Q: What does HISS give for H_i in amorphous InGaZnO<sub>4</sub> with a low mass density of 4.75 g/cm³ (number of atoms: 168, sample index: 2) (remark: a learned potential made the glass; not checked against measurements)?
A: The transition level below conduction band (+1/-1, between each charge's most stable site, counting only the hydride at -1) is -0.36 eV and the transition level below conduction band (+1/-1, between each charge's most stable site) is 0.04 eV.